DFT results

PtBaH4 (space group Immm); MS2 (remark: doubtful: it includes the strain energy of another functional's geometry); formation energy: -0.56 eV per atom
NbVSiGe (space group Pmm2); HSE03; density of states within about 0.2 eV of the Fermi level: 0.425 states/eV per atom; mean Fermi velocity: 5.088 10⁵ m/s; shear modulus (Hill average): 66.75 GPa; Young's modulus (Hill average): 177.4 GPa; Poisson's ratio (Hill average): 0.329; longitudinal speed of sound in a polycrystal: 6.216 km/s
Al4N3P (space group P-43m); HSE06; theoretical smallest direct gap: 0.729 eV
Cd3STe2 (space group Imm2), -1% biaxial strain in the (001) plane; r2SCAN (remark: without LO-TO splitting); highest zone-center phonon frequency: 262 cm⁻¹